We ran SevenNet-0 (machine-learned potential) on Pb8Cd2S5Te5 (#8) (uniaxial strain ∥ [100]: +2%, transverse dimensions constant) and found that its energy difference ΔE with respect to the unstrained lattice is 1.626 meV atom⁻¹ and its stress along the uniaxial loading direction (positive for tension) is 0.850 GPa.
When AlSb (#216) (-4.5% biaxial (001) strain at constant perpendicular cell length) is calculated with SevenNet-l3i5+D3(BJ) (machine-learned potential), the energy difference ΔE with respect to the unstrained lattice is 49.26 meV atom⁻¹ and the direction-averaged in-plane stress σip (positive for tension) is -6.703 GPa.